Calculated properties

We ran EAM (force field) on alpha-Zr in P63/mmc (+3.38% shear strain between [0001] and [1-100]) and found that its E(ε) − E(0) is 3.987 meV/atom and its stress in shear is 1.596 GPa.
We ran GGA-PBEsol on TaNbO5 in No. 10 ((001) in-plane biaxial strain of +1.5%, no out-of-plane cell relaxation) and found that its E(ε) − E(0) is 9.599 meV/atom and its average in-plane normal stress (+ tensile, − compressive) is 7.673 GPa.
When CrNi3 in No. 166 (biaxially strained by -2.4% in the (0001) plane) is calculated with PET-OMat-S (machine-learned potential), the E(ε) − E(0) is 19.50 meV/atom and the average in-plane normal stress (+ tensile, − compressive) is -12.77 GPa.
We ran MACE-MPA-0 (machine-learned potential) on Mn2Pt3Ni3 in P4mm (+1% uniaxial strain along [100]) and found that its E(ε) − E(0) is 0.775 meV/atom and its σ_uniaxial (tensile > 0) is 1.857 GPa.
We ran PET-MAD-S 1.6 (machine-learned potential) on LiCaAlP2 in No. 47 (biaxially strained by -0.75% in the (001) plane) and found that its E(ε) − E(0) is 0.494 meV/atom and its average in-plane normal stress (+ tensile, − compressive) is -0.445 GPa.
When Sr2ZrTiO6 in No. 87 ((001) in-plane biaxial strain of +1.5%, no out-of-plane cell relaxation) is calculated with rigid-ion Morse (force field), the E(ε) − E(0) is 6.249 meV/atom and the average in-plane normal stress (+ tensile, − compressive) is 4.913 GPa.
We ran MACE-MPA-0 (machine-learned potential) on TiPt3Si3Ge in No. 6 (ε_[010] = +2%, uniaxial) and found that its E(ε) − E(0) is 1.332 meV/atom and its σ_uniaxial (tensile > 0) is 1.391 GPa.
We ran PET-OMat-S (machine-learned potential) on Cs2CoSe2 in No. 72 (biaxially strained by +1.6% in the (100) plane) (remark: not the ground state) and found that its E(ε) − E(0) is 1.969 meV/atom and its average in-plane normal stress (+ tensile, − compressive) is 0.530 GPa.
When Sn3SiO8 in R-3 (+0.5% biaxial strain in the (0001) plane) is calculated with GGA-PBEsol, the E(ε) − E(0) is 0.706 meV/atom and the average in-plane normal stress (+ tensile, − compressive) is 2.589 GPa.
We ran GFN1-xTB (tight binding) on ordered Sn0.125Si0.375Ge0.5 in No. 38 (biaxially strained by -3% in the (001) plane) and found that its E(ε) − E(0) is 14.41 meV/atom and its average in-plane normal stress (+ tensile, − compressive) is -3.256 GPa.
When rocksalt lutetium nitride (biaxially strained by -0.8% in the (001) plane) is calculated with PET-OMat-S (machine-learned potential), the E(ε) − E(0) is 2.063 meV/atom and the average in-plane normal stress (+ tensile, − compressive) is -3.179 GPa.
We ran SevenNet-l3i5 (machine-learned potential) on K4PbI6 in No. 55 (ε_[001] = +1%, uniaxial) and found that its E(ε) − E(0) is 0.248 meV/atom and its σ_uniaxial (tensile > 0) is 0.167 GPa.
We ran SevenNet-l3i5 (machine-learned potential) on CaBi2Pb in No. 123 (ε_[100] = +1%, uniaxial) and found that its E(ε) − E(0) is 0.067 meV/atom and its σ_uniaxial (tensile > 0) is 0.070 GPa.
We ran rSCAN on KMgSb in P4/nmm (-4.5% biaxial strain in the (001) plane) and found that its E(ε) − E(0) is 25.38 meV/atom and its average in-plane normal stress (+ tensile, − compressive) is -3.008 GPa.
When B2 rubidium chloride (biaxially strained by +1% in the (110) plane) is calculated with GGA-PBE, the E(ε) − E(0) is 0.596 meV/atom and the average in-plane normal stress (+ tensile, − compressive) is 0.290 GPa.
We ran rigid-ion Morse (force field) on ordered Mg0.5Zn0.5O in No. 6 (biaxially strained by +1% in the (010) plane) and found that its E(ε) − E(0) is 1.040 meV/atom and its average in-plane normal stress (+ tensile, − compressive) is 1.445 GPa.
We ran MACE-MPA-0 (machine-learned potential) on Li2PbNAs in No. 123 ((001) in-plane biaxial strain of +1%, no out-of-plane cell relaxation) and found that its E(ε) − E(0) is 1.648 meV/atom and its average in-plane normal stress (+ tensile, − compressive) is 1.568 GPa.
When Sc6InN7 in R-3m (+0.75% uniaxial strain along [11-20]) is calculated with PET-OMat-S (machine-learned potential), the E(ε) − E(0) is 0.706 meV/atom and the σ_uniaxial (tensile > 0) is 2.539 GPa.
We ran PET-OMat-S (machine-learned potential) on Pt2Ni2GeSi3 in No. 6 (biaxially strained by -1.6% in the (100) plane) and found that its E(ε) − E(0) is 3.695 meV/atom and its average in-plane normal stress (+ tensile, − compressive) is -2.704 GPa.
When Sn3PtS8 in No. 166 (biaxially strained by +0.8% in the (0001) plane) is calculated with PET-OMAD-S (machine-learned potential), the E(ε) − E(0) is 0.704 meV/atom and the average in-plane normal stress (+ tensile, − compressive) is 0.614 GPa.
When scandium aluminate in No. 161 (biaxially strained by +2% in the (0001) plane) is calculated with MACE-MPA-0 (machine-learned potential), the E(ε) − E(0) is 11.19 meV/atom and the average in-plane normal stress (+ tensile, − compressive) is 8.769 GPa.
When face-centered cubic cobalt (ε_[111] = +0.5%, uniaxial) is calculated with SevenNet-l3i5 (machine-learned potential), the E(ε) − E(0) is 0.215 meV/atom and the σ_uniaxial (tensile > 0) is 1.272 GPa.
When a 2D slab of TiSSe (uniaxial strain of +2.4% in the sheet plane, transverse to the shortest primitive vector, no Poisson relaxation) is calculated with GGA-PBEsol, the E(ε) − E(0) is 4.167 meV/atom and the 2D uniaxial stress σ (positive in tension) is 1.687 N/m.
We ran PET-OMat-S (machine-learned potential) on pyrite-type ruthenium disulfide (biaxially strained by -1.5% in the (001) plane) and found that its E(ε) − E(0) is 9.181 meV/atom and its average in-plane normal stress (+ tensile, − compressive) is -6.674 GPa.